Computed values

Formula, Space group, Case, Theory, Remark, Result
Sn3Pd, Cmce, "r2SCAN-relaxed structure, b < c < a", r²SCAN+SOC, -, "specific Sharvin conductance, (111) plane 0.380 ×10¹⁵ S/m²"
Pt3Lu5, P6_3/mcm, r2SCAN lattice parameters and atomic positions, LAK, -, "specific Sharvin conductance, (0001) plane 0.523 ×10¹⁵ S/m²; specific Sharvin conductance, (10-10) plane 0.348 ×10¹⁵ S/m²; specific Sharvin conductance, (11-20) plane 0.352 ×10¹⁵ S/m²; specific Sharvin conductance, (10-11) plane 0.464 ×10¹⁵ S/m²"
LuRu, Pm-3m, r2SCAN structure, DFT-HSE06, -, "specific Sharvin conductance, (001) plane 0.888 ×10¹⁵ S/m²; specific Sharvin conductance, (110) plane 0.998 ×10¹⁵ S/m²; specific Sharvin conductance, (111) plane 1.02 ×10¹⁵ S/m²"
Ta3B4, Immm, "relaxed using the r2SCAN functional, a the shortest axis and c the longest", DFT-r2SCAN, -, "specific Sharvin conductance, (001) plane 0.612 ×10¹⁵ S/m²; specific Sharvin conductance, (100) plane 0.804 ×10¹⁵ S/m²; specific Sharvin conductance, (010) plane 0.714 ×10¹⁵ S/m²; specific Sharvin conductance, (110) plane 0.723 ×10¹⁵ S/m²; specific Sharvin conductance, (101) plane 0.797 ×10¹⁵ S/m²; specific Sharvin conductance, (011) plane 0.710 ×10¹⁵ S/m²"
InAg2Mg, Fm-3m, r2SCAN lattice parameters and atomic positions, DFT-r2SCAN, the lattice has imaginary phonons at 295 K in one or more functionals, "specific Sharvin conductance, (001) plane 0.618 ×10¹⁵ S/m²; specific Sharvin conductance, (110) plane 0.610 ×10¹⁵ S/m²; specific Sharvin conductance, (111) plane 0.635 ×10¹⁵ S/m²"
Cu2MgLa2, P4/mbm, r2SCAN lattice parameters and atomic positions, LAK, -, "specific Sharvin conductance, (001) plane 0.466 ×10¹⁵ S/m²; specific Sharvin conductance, (100) plane 0.455 ×10¹⁵ S/m²; specific Sharvin conductance, (110) plane 0.440 ×10¹⁵ S/m²; specific Sharvin conductance, (101) plane 0.473 ×10¹⁵ S/m²; specific Sharvin conductance, (111) plane 0.471 ×10¹⁵ S/m²"
purple plague (AuAl2), Fm-3m, r2SCAN structure, DFT-HSE06, -, "specific Sharvin conductance, (001) plane 0.737 ×10¹⁵ S/m²; specific Sharvin conductance, (110) plane 0.717 ×10¹⁵ S/m²; specific Sharvin conductance, (111) plane 0.760 ×10¹⁵ S/m²"
Ag4Sc, I4/m, r2SCAN lattice parameters and atomic positions, DFT-HSE06, -, "specific Sharvin conductance, (001) plane 0.449 ×10¹⁵ S/m²; specific Sharvin conductance, (100) plane 0.441 ×10¹⁵ S/m²; specific Sharvin conductance, (110) plane 0.468 ×10¹⁵ S/m²; specific Sharvin conductance, (101) plane 0.480 ×10¹⁵ S/m²; specific Sharvin conductance, (111) plane 0.495 ×10¹⁵ S/m²"
NiBa2Si3, P-62m, r2SCAN lattice parameters and atomic positions, DFT-PBEsol, -, "specific Sharvin conductance, (0001) plane 0.411 ×10¹⁵ S/m²; specific Sharvin conductance, (10-10) plane 0.148 ×10¹⁵ S/m²; specific Sharvin conductance, (11-20) plane 0.148 ×10¹⁵ S/m²; specific Sharvin conductance, (10-11) plane 0.392 ×10¹⁵ S/m²"
Zn11Ca, I4_1/amd, r2SCAN lattice parameters and atomic positions, DFT-PBEsol, -, "specific Sharvin conductance, (001) plane 0.294 ×10¹⁵ S/m²; specific Sharvin conductance, (100) plane 0.341 ×10¹⁵ S/m²; specific Sharvin conductance, (110) plane 0.334 ×10¹⁵ S/m²; specific Sharvin conductance, (101) plane 0.320 ×10¹⁵ S/m²; specific Sharvin conductance, (111) plane 0.329 ×10¹⁵ S/m²"
RhLi4H5, I4/mmm, r2SCAN lattice parameters and atomic positions, DFT-r2SCAN, -, "specific Sharvin conductance, (001) plane 0.420 ×10¹⁵ S/m²; specific Sharvin conductance, (100) plane 0.388 ×10¹⁵ S/m²; specific Sharvin conductance, (110) plane 0.364 ×10¹⁵ S/m²; specific Sharvin conductance, (101) plane 0.435 ×10¹⁵ S/m²; specific Sharvin conductance, (111) plane 0.439 ×10¹⁵ S/m²"
beta-tantalum hemihydride, C222, "relaxed using the r2SCAN functional, a the shortest axis and c the longest", DFT-r2SCAN, -, "specific Sharvin conductance, (001) plane 0.752 ×10¹⁵ S/m²; specific Sharvin conductance, (100) plane 0.923 ×10¹⁵ S/m²; specific Sharvin conductance, (010) plane 0.771 ×10¹⁵ S/m²; specific Sharvin conductance, (110) plane 0.852 ×10¹⁵ S/m²; specific Sharvin conductance, (101) plane 0.861 ×10¹⁵ S/m²; specific Sharvin conductance, (011) plane 0.812 ×10¹⁵ S/m²"
Pd2NiTe2, Ibam, "at the r2SCAN equilibrium geometry, lattice constants ordered c < a < b", DFT-PBEsol, -, "specific Sharvin conductance, (111) plane 0.426 ×10¹⁵ S/m²"
L12 Rh3Hf, -, r2SCAN lattice parameters and atomic positions, DFT-PBEsol, -, "specific Sharvin conductance, (001) plane 1.04 ×10¹⁵ S/m²; specific Sharvin conductance, (110) plane 1.03 ×10¹⁵ S/m²; specific Sharvin conductance, (111) plane 1.06 ×10¹⁵ S/m²"
Sr2LiGe3, Fmmm, "relaxed using the r2SCAN functional, a the shortest axis and c the longest", DFT-HSE06, -, "specific Sharvin conductance, (001) plane 0.0729 ×10¹⁵ S/m²; specific Sharvin conductance, (100) plane 0.110 ×10¹⁵ S/m²; specific Sharvin conductance, (010) plane 0.0559 ×10¹⁵ S/m²; specific Sharvin conductance, (110) plane 0.0876 ×10¹⁵ S/m²; specific Sharvin conductance, (101) plane 0.101 ×10¹⁵ S/m²; specific Sharvin conductance, (011) plane 0.0688 ×10¹⁵ S/m²"
Nb5GaSn2, I4/mcm, r2SCAN structure, r²SCAN+SOC, -, "specific Sharvin conductance, (001) plane 0.384 ×10¹⁵ S/m²; specific Sharvin conductance, (100) plane 0.259 ×10¹⁵ S/m²; specific Sharvin conductance, (110) plane 0.263 ×10¹⁵ S/m²; specific Sharvin conductance, (101) plane 0.377 ×10¹⁵ S/m²; specific Sharvin conductance, (111) plane 0.365 ×10¹⁵ S/m²"
Mo, Im-3m, -, DFT-HSE06, not checked against measurements, "specific Sharvin conductance, (001) plane 1.15 ×10¹⁵ S/m²; specific Sharvin conductance, (110) plane 1.06 ×10¹⁵ S/m²; specific Sharvin conductance, (111) plane 1.11 ×10¹⁵ S/m²; ballistic conductance per area, mean over all planes 1.11 ×10¹⁵ S/m²"
rhombohedral trinickel carbide, -, r2SCAN lattice parameters and atomic positions, DFT-HSE06, -, "specific Sharvin conductance, (0001) plane 0.703 ×10¹⁵ S/m²; specific Sharvin conductance, (10-10) plane 0.530 ×10¹⁵ S/m²; specific Sharvin conductance, (11-20) plane 0.527 ×10¹⁵ S/m²; specific Sharvin conductance, (10-11) plane 0.550 ×10¹⁵ S/m²"
CrB-type strontium monosilicide, -, "at the r2SCAN equilibrium geometry, lattice constants ordered c < a < b", r²SCAN+SOC, -, "specific Sharvin conductance, (111) plane 0.196 ×10¹⁵ S/m²"
delta-TaN, Fm-3m, -, DFT-HSE06, not checked against measurements; the lattice has imaginary phonons at 295 K in one or more functionals, "specific Sharvin conductance, (001) plane 1.48 ×10¹⁵ S/m²; specific Sharvin conductance, (110) plane 1.65 ×10¹⁵ S/m²; specific Sharvin conductance, (111) plane 1.69 ×10¹⁵ S/m²; ballistic conductance per area, mean over all planes 1.62 ×10¹⁵ S/m²"
IrYGe2, Immm, "relaxed using the r2SCAN functional, a the shortest axis and c the longest", LAK, -, "specific Sharvin conductance, (111) plane 0.394 ×10¹⁵ S/m²"
Cd2PtBa, Cmcm, "DFT-r2SCAN optimised structure, a_0 < c_0 < b_0", LAK, -, "specific Sharvin conductance, (001) plane 0.372 ×10¹⁵ S/m²; specific Sharvin conductance, (100) plane 0.449 ×10¹⁵ S/m²; specific Sharvin conductance, (010) plane 0.267 ×10¹⁵ S/m²; specific Sharvin conductance, (110) plane 0.434 ×10¹⁵ S/m²; specific Sharvin conductance, (101) plane 0.439 ×10¹⁵ S/m²; specific Sharvin conductance, (011) plane 0.356 ×10¹⁵ S/m²"
Ta2N, P-3m1, r2SCAN structure, LAK, -, "specific Sharvin conductance, (0001) plane 0.932 ×10¹⁵ S/m²; specific Sharvin conductance, (10-10) plane 0.705 ×10¹⁵ S/m²; specific Sharvin conductance, (11-20) plane 0.707 ×10¹⁵ S/m²; specific Sharvin conductance, (10-11) plane 0.761 ×10¹⁵ S/m²"
Ca2LiSi3, Pnnm, "at the r2SCAN equilibrium geometry, lattice constants ordered c < a < b", LAK, -, "specific Sharvin conductance, (001) plane 0.294 ×10¹⁵ S/m²; specific Sharvin conductance, (100) plane 0.130 ×10¹⁵ S/m²; specific Sharvin conductance, (010) plane 0.0364 ×10¹⁵ S/m²; specific Sharvin conductance, (110) plane 0.0979 ×10¹⁵ S/m²; specific Sharvin conductance, (101) plane 0.275 ×10¹⁵ S/m²; specific Sharvin conductance, (011) plane 0.274 ×10¹⁵ S/m²"